Calculated properties

| Crystal | Symmetry | Case | Method | Remark | Result |
|---|---|---|---|---|---|
| tin selenide (SnSe₂) | Fd3̄m | in the unit cell of SnS₂ | PBE+D3 | doubtful | DOS within ~0.4 eV of EF 0.206 states/eV per atom |
| C₄Ge₃Si₆Zr | R3m | - | LDA | doubtful | DOS within ~0.4 eV of EF 0.274 states/eV per atom |
| Ga₃STe₂ | P3̄m1 | P3m1 site ordering, fraction of unlike pairs = 17% | WC | doubtful: a label or description may not fit the structure that was computed | DOS within ~0.4 eV of EF 0.378 states/eV per atom |
| GeSSe | Imma | - | PBE | - | DOS within ~0.4 eV of EF 0.245 states/eV per atom |
| niobium molybdenum sulfide (NbMo₃S₈) | P6̄m2 | - | PBE | doubtful | DOS within ~0.4 eV of EF 0.187 states/eV per atom |
| Mn₂Fe₃Ni₇ intermetallic | Fmmm | - | LDA | - | DOS within ~0.4 eV of EF 1.251 states/eV per atom; spin polarization near the Fermi level -0.37 %; maximum atom-resolved spin moment 2.511 Bohr magnetons |
| niobium tungsten oxide (Nb₃WO₈) | Immm | -0.5% strain applied along the [010] axis | PBE | - | DOS within ~0.4 eV of EF 0.455 states/eV per atom |
| hafnium zirconium niobium selenide (Hf₂ZrNbSe₈) | P3̄m1 | - | PBE | - | DOS within ~0.4 eV of EF 0.261 states/eV per atom |